{"formula": "the gas-phase protolysis WCl6 + HCOOH → W(HCOO)Cl5 + HCl", "xc": "PBE0-D3(BJ)//ωB97X-D3(BJ)", "remark": "the same calculation in ωB97M-V missed its lab check on transition metals' reaction enthalpies", "molar reaction enthalpy ΔrH at T = 298 K [kJ mol⁻¹]": 15.5}
{"formula": "gas-phase reaction SiCl3CH2CHCH2 → CH2CHCH2Cl + SiCl2", "xc": "r²SCAN+rVV10//PBE0-D3(BJ)", "remark": "not checked against measurements", "enthalpy change for the reaction at 298 K [kJ mol⁻¹]": 324.0}
{"formula": "the gas-phase reaction Al(Me-amd)I2 → Al(CH3)I2 + CH3NCNCH3", "case": "Me-amd: N,N'-dimethylacetamidinate", "xc": "r²SCAN-D4//PBE0-D3(BJ)", "remark": "not checked against measurements", "enthalpy change for the reaction at 298 K [kJ mol⁻¹]": 273.6}
{"formula": "gas-phase reaction cyclo[CH(SiI3)CHCHCHCH] → cyclo[C(SiI2)CHCHCHCH] + HI", "xc": "ωB97M(2)//PBE0-D3(BJ)", "remark": "not checked against measurements", "enthalpy change for the reaction at 298 K [kJ mol⁻¹]": 268.2}
{"formula": "the gas-phase reaction CoCp2 + SiH(NH2)3 → CoHCp + Si(NH2)3(cyclo[CHCHCHCHCH])", "case": "second reactant: a molecular model of a hydride on nitride; surface modeled: silicon nitride", "xc": "PW6B95-D3(BJ)//ωB97X-D3(BJ)", "remark": "not checked against measurements", "molar reaction enthalpy ΔrH at T = 298 K [kJ mol⁻¹]": 151.9}
{"formula": "gas-phase reaction Al(CH2CHCH2)(C2H5)2 → Al(CH2CHCH2)(C2H5) + C2H5", "xc": "rev-vdW-DF2//PBE0-D3(BJ)", "remark": "not checked against measurements", "enthalpy change for the reaction at 298 K [kJ mol⁻¹]": 284.2}
{"formula": "gas-phase reaction CH2F2 → CHF + HF", "xc": "ωB97M-V//PBE0-D3(BJ)", "remark": "not checked against measurements", "enthalpy change for the reaction at 298 K [kJ mol⁻¹]": 328.3}
{"formula": "the gas-phase reaction Ru(C2H5)Cp(CO)2 → Ru(C2H5)Cp(CO) + CO", "xc": "ωB97M(2)//PBE0-D3(BJ)", "remark": "the same calculation in ωB97M-V missed its lab check", "enthalpy change for the reaction at 298 K [kJ mol⁻¹]": 143.9}